compound; space group; system; method; cell volume per atom [Å^3/atom]
ordered GaAs0.5Sb0.5; Pmn21; -; DFT-LDA; 24.9
TiMoGe2Si2; C2; under biaxial strain of +1.2% in the (100) plane; GGA-PBEsol; 14.6